{"formula": "tantalum niobium vanadium nitride (Ta₂Nb₂VN₅)", "sg": "#187", "case": "+3% equibiaxial strain in (0001)", "xc": "PET-OMAD-S (machine-learned potential)", "E_strained − E_unstrained [meV atom⁻¹]": 35.07, "average in-plane stress (σxx + σyy)/2 (tensile > 0) [GPa]": 17.32}
{"formula": "ordered Ga₀.₄Al₀.₆P", "sg": "#8", "case": "-1.5% [100] uniaxial strain", "xc": "rSCAN", "E_strained − E_unstrained [meV atom⁻¹]": 2.374, "tension-positive uniaxial stress [GPa]": -2.417}
{"formula": "UNi4Zn", "sg": "F-43m", "case": "+0.8% biaxial strain in the (001) plane", "xc": "SevenNet-l3i5 (machine-learned potential)", "E_strained − E_unstrained [meV atom⁻¹]": 0.818, "average in-plane stress (σxx + σyy)/2 (tensile > 0) [GPa]": 1.211}
{"formula": "Au4Cu3In", "sg": "I4/mmm", "case": "+2.4% uniaxial strain along [100], other dimensions held", "xc": "GGA-PBEsol", "remark": "doubtful", "E_strained − E_unstrained [meV atom⁻¹]": 4.502}
{"formula": "Ta₃VCo₂ intermetallic", "sg": "#42", "case": "+0.5% [001] uniaxial strain", "xc": "MACE-MPA-0 (machine-learned potential)", "E_strained − E_unstrained [meV atom⁻¹]": 0.234, "tension-positive uniaxial stress [GPa]": 0.995}
{"formula": "ordered Cs₀.₅K₀.₅ZnSb₀.₇₅P₀.₂₅", "sg": "#8", "case": "+2.4% strain along [001], no Poisson relaxation", "xc": "r2SCAN meta-GGA", "E_strained − E_unstrained [meV atom⁻¹]": 4.436, "tension-positive uniaxial stress [GPa]": 1.897}
{"formula": "Lu2AlNbO7", "sg": "Cm", "case": "+0.8% biaxial strain in the (001) plane", "xc": "vdW-DF-cx", "E_strained − E_unstrained [meV atom⁻¹]": 1.097, "average in-plane stress (σxx + σyy)/2 (tensile > 0) [GPa]": 1.546}
{"formula": "sodium zinc bromide (Na₂ZnBr₄)", "sg": "#65", "case": "+2% biaxial (001) strain at constant perpendicular cell length", "xc": "r2SCAN meta-GGA", "E_strained − E_unstrained [meV atom⁻¹]": 2.386, "average in-plane stress (σxx + σyy)/2 (tensile > 0) [GPa]": 0.720}
{"formula": "Ta₃Ru₄Cu intermetallic", "sg": "#47", "case": "+2% [001] uniaxial strain", "xc": "MACE-MPA-0 (machine-learned potential)", "E_strained − E_unstrained [meV atom⁻¹]": 4.460, "tension-positive uniaxial stress [GPa]": 4.679}
{"formula": "ordered Hf₀.₂Ti₀.₈N", "sg": "#139", "case": "+2.25% strain along [110], no Poisson relaxation", "xc": "PET-MAD-S 1.6 (machine-learned potential)", "E_strained − E_unstrained [meV atom⁻¹]": 7.887, "tension-positive uniaxial stress [GPa]": 10.74}
{"formula": "Ni2AuCuIn8", "sg": "P422", "case": "+2.25% shear strain between [001] and [110]", "xc": "PET-MAD-S 1.6 (machine-learned potential)", "E_strained − E_unstrained [meV atom⁻¹]": 0.349, "τ [GPa]": 0.236}
{"formula": "SrCoPdO6", "sg": "P-31m", "case": "-2% uniaxial strain along [0001]", "xc": "GGA-PBEsol", "remark": "doubtful", "E_strained − E_unstrained [meV atom⁻¹]": 1.441}
{"formula": "zirconium platinum sulfide (ZrPt₂S₆)", "sg": "#12", "case": "-1.5% strain along [010], no Poisson relaxation", "xc": "rev-vdW-DF2", "E_strained − E_unstrained [meV atom⁻¹]": 2.611, "tension-positive uniaxial stress [GPa]": -2.684}
{"formula": "barium ruthenium germanide (BaRu₂Ge₂)", "sg": "#70", "case": "+1.5% equibiaxial strain in (010)", "xc": "PET-OMAD-S (machine-learned potential)", "E_strained − E_unstrained [meV atom⁻¹]": 5.122, "average in-plane stress (σxx + σyy)/2 (tensile > 0) [GPa]": 2.505}
{"formula": "manganese iron silicide (MnFe₁₄Si)", "sg": "#65", "case": "+2.25% strain along [100], no Poisson relaxation", "xc": "PET-OMat-S (machine-learned potential)", "E_strained − E_unstrained [meV atom⁻¹]": 3.665, "tension-positive uniaxial stress [GPa]": 4.486}
{"formula": "kesterite CZTSe", "sg": "#82", "case": "+0.75% equibiaxial strain in (110)", "xc": "PET-OMat-S+D3(BJ) (machine-learned potential)", "E_strained − E_unstrained [meV atom⁻¹]": 0.870, "average in-plane stress (σxx + σyy)/2 (tensile > 0) [GPa]": 0.803}
{"formula": "ordered NaTaSe₁.₅S₀.₅", "sg": "#156", "case": "-1% equibiaxial strain in (0001)", "xc": "SevenNet-l3i5 (machine-learned potential)", "E_strained − E_unstrained [meV atom⁻¹]": 2.136, "average in-plane stress (σxx + σyy)/2 (tensile > 0) [GPa]": -1.710}
{"formula": "calcium astatide", "sg": "#164", "case": "+2% equibiaxial strain in (0001)", "xc": "PET-MAD-S 1.6+D3(BJ) (machine-learned potential)", "E_strained − E_unstrained [meV atom⁻¹]": 2.507, "average in-plane stress (σxx + σyy)/2 (tensile > 0) [GPa]": 0.459}
{"formula": "scandium tungsten oxide (Sc₆WO₁₂)", "sg": "#148", "case": "+2.4% equibiaxial strain in (0001)", "xc": "GGA-PBEsol", "remark": "doubtful: two programs disagree under PBEsol", "E_strained − E_unstrained [meV atom⁻¹]": 11.34}
{"formula": "zirconium nickel oxide (Zr₃NiO)", "sg": "#63", "case": "+2.25% equibiaxial strain in (010)", "xc": "MACE-MPA-0 (machine-learned potential)", "E_strained − E_unstrained [meV atom⁻¹]": 9.726, "average in-plane stress (σxx + σyy)/2 (tensile > 0) [GPa]": 3.964}
{"formula": "barium strontium indium arsenide (Ba₂SrIn₂As₄)", "sg": "#12", "case": "+2.4% equibiaxial strain in (001)", "xc": "PET-OMat-S (machine-learned potential)", "E_strained − E_unstrained [meV atom⁻¹]": 6.655, "average in-plane stress (σxx + σyy)/2 (tensile > 0) [GPa]": 1.331}
{"formula": "indium(III) antimonide", "sg": "#53", "case": "+3% [001] uniaxial strain", "xc": "HSE06 hybrid DFT", "remark": "doubtful", "E_strained − E_unstrained [meV atom⁻¹]": 7.508}
{"formula": "Y₄HfRh₅ intermetallic", "sg": "#123", "case": "+1% [001] uniaxial strain", "xc": "PET-OMat-S (machine-learned potential)", "E_strained − E_unstrained [meV atom⁻¹]": 0.500, "tension-positive uniaxial stress [GPa]": 0.799}
{"formula": "AcLaTl₂Te₃Se", "sg": "#12", "case": "-1% equibiaxial strain in (001)", "xc": "PET-OMat-S (machine-learned potential)", "E_strained − E_unstrained [meV atom⁻¹]": 1.070, "average in-plane stress (σxx + σyy)/2 (tensile > 0) [GPa]": -0.459}
{"formula": "CoCu₂ intermetallic", "sg": "#164", "case": "+3% biaxial (0001) strain at constant perpendicular cell length", "xc": "PET-OMat-S (machine-learned potential)", "E_strained − E_unstrained [meV atom⁻¹]": 22.97, "average in-plane stress (σxx + σyy)/2 (tensile > 0) [GPa]": 9.860}
{"formula": "hafnium vanadium molybdenum nitride (HfVMo₂N₄)", "sg": "#156", "case": "+1% biaxial (0001) strain at constant perpendicular cell length", "xc": "GGA-PBEsol", "E_strained − E_unstrained [meV atom⁻¹]": 4.273, "average in-plane stress (σxx + σyy)/2 (tensile > 0) [GPa]": 6.959}
{"formula": "magnesium metagermanate ilmenite", "case": "+0.5% [0001] uniaxial strain", "xc": "PET-OMAD-S (machine-learned potential)", "E_strained − E_unstrained [meV atom⁻¹]": 0.187, "tension-positive uniaxial stress [GPa]": 1.219}
{"formula": "ordered Cs₀.₅Rb₀.₅Br₀.₅I₀.₅", "sg": "#123", "case": "-1% [100] uniaxial strain", "xc": "PET-OMAD-S (machine-learned potential)", "E_strained − E_unstrained [meV atom⁻¹]": 0.174, "tension-positive uniaxial stress [GPa]": -0.100}
{"formula": "palladium nickel platinum silicide (PdNiPtSi₂)", "sg": "#26", "case": "+2.4% equibiaxial strain in (100)", "xc": "SevenNet-0 (machine-learned potential)", "remark": "doubtful: it relaxed to a cell whose proportions differ from the given one's by over 8%", "E_strained − E_unstrained [meV atom⁻¹]": 11.01, "average in-plane stress (σxx + σyy)/2 (tensile > 0) [GPa]": 5.750}
{"formula": "pyrochlore Sc2Si2O7", "sg": "Fd-3m", "case": "+4.5% shear strain between [001] and [110]", "xc": "rigid-ion Morse (force field)", "E_strained − E_unstrained [meV atom⁻¹]": 1.308, "τ [GPa]": 1.088}
{"formula": "strontium aluminum germanide (Sr₃Al₂Ge₂)", "sg": "#71", "case": "-0.75% equibiaxial strain in (100)", "xc": "PET-OMAD-S (machine-learned potential)", "E_strained − E_unstrained [meV atom⁻¹]": 0.838, "average in-plane stress (σxx + σyy)/2 (tensile > 0) [GPa]": -0.654}
{"formula": "ZnSnSCl₂", "sg": "#63", "case": "+1.6% [001] uniaxial strain", "xc": "r2SCAN+rVV10", "E_strained − E_unstrained [meV atom⁻¹]": 0.530, "tension-positive uniaxial stress [GPa]": 0.547}